LaF3(0001), reaction La* + en(g) → La(en)* (en = ethylenediamine) at a top La atom (originally bonded to 9 F), 1.33 nm² cell by ωB97M-V//r²SCAN+rVV10 (remark: not checked against measurements) => reaction energy for uptake of the ligand -1.65 eV
F-terminated β-Ga$_{2}$O$_{3}$(010) (11.6 F/nm²), reaction Ga* + F* + Zn(C2H5)2(g) → Ga(C2H5)* + ZnF(C2H5)(g) at a top Ga atom (originally bonded to 3 F and 2 O), 1.37 nm^2 surface supercell by ωB97M-V//r²SCAN+rVV10 (remark: not checked against measurements; the surface is metastable, as it has a lower form) => reaction energy for uptake of the ligand -0.26 eV
(01$\bar{1}$2) surface of InF$_{3}$, reaction In(NMe2)2* + F* + Ga(NMe2)3(g) → In(NMe2)3* + GaF(NMe2)2(g) at a top In atom (originally bonded to 6 F), 1.17 nm^2 surface supercell by RPBE//r²SCAN+rVV10 (remark: not checked against measurements; a state may be metastable) => reaction energy for uptake of the ligand 0.01 eV
Cl-terminated m-HfO$_{2}$($\bar{1}$11) (9.2 Cl nm⁻²), reaction Hf* + CO(g) → Hf(CO)* at a top Hf atom (originally bonded to 4 O and 3 Cl), 1.31 nm^2 surface supercell by rev-vdW-DF2//r²SCAN+rVV10 (remark: not checked against measurements; includes the strain of a crowded layer; may include a rearrangement of the surface) => reaction energy for uptake of the ligand -0.90 eV
YF3(010), reaction YCl2* + F* + HCl(g) → YCl3* + HF(g) at a top Y atom (originally bonded to 8 F), 1.66 nm² cell by rev-vdW-DF2//r²SCAN+rVV10 (remark: not checked against measurements) => reaction energy for uptake of the ligand 0.19 eV
six-coordinated surface site of ScF$_{3}$(100), reaction Sc(CH3)2* + F* + Al(CH3)3(g) → Sc(CH3)3* + AlF(CH3)2(g) at a top Sc atom (originally bonded to 6 F), 1.62 nm^2 surface supercell by HSE06-D3(BJ)//r²SCAN+rVV10 (remark: not checked against measurements) => reaction energy for uptake of the ligand 0.92 eV
amorphous Al$_{2}$O$_{3}$ film surface carrying 7.2 fluorine atoms per nm², reaction AlBr* + F* + HBr(g) → AlBr2* + HF(g) at a top Al atom (originally bonded to 2 O and 2 F), 1.11 nm^2 surface supercell by r²SCAN+rVV10 (remark: not checked against measurements; a state may be metastable; one patch of a glass that a learned potential made; the surface is metastable, as it has a lower form) => reaction energy for uptake of the ligand 0.41 eV
clean w-ZnO(10$\bar{1}$0), reaction ZnCl2* + en(g) → ZnCl2(en)* (en = ethylenediamine) at a top Zn atom (originally bonded to 3 O), 1.34 nm^2 surface supercell by RPBE//r²SCAN+rVV10 (remark: not checked against measurements; a state may be metastable) => reaction energy for uptake of the ligand -1.22 eV
β-ZrF$_{4}$(100) plus one ZrF$_{4}$ formula unit, reaction Zr(CH3)2* + F* + Al(CH3)3(g) → Zr(CH3)3* + AlF(CH3)2(g) at the added Zr atom (originally bonded to 6 F), 1.54 nm^2 surface supercell by r²SCAN+rVV10 (remark: not checked against measurements) => reaction energy for uptake of the ligand 0.73 eV
α-AlF3(01-12) at its fivefold site, reaction Al* + F* + HI(g) → AlI* + HF(g) at a top Al atom (originally bonded to 5 F), 1.92 nm² cell by rev-vdW-DF2//r²SCAN+rVV10 (remark: not checked against measurements; a state may be metastable) => reaction energy for uptake of the ligand 1.00 eV
β-ZrF4(100), reaction Zr* + PMe3(g) → Zr(PMe3)* at a top Zr atom (originally bonded to 6 F), 1.54 nm² cell by r²SCAN+rVV10 (remark: not checked against measurements) => reaction energy for uptake of the ligand -1.68 eV
(111) surface of SrF$_{2}$, reaction Sr* + F* + Al(CH3)3(g) → Sr(CH3)* + AlF(CH3)2(g) at a top Sr atom (originally bonded to 7 F), 1.29 nm^2 surface supercell by HSE06-D3(BJ)//r²SCAN+rVV10 (remark: not checked against measurements) => reaction energy for uptake of the ligand 1.02 eV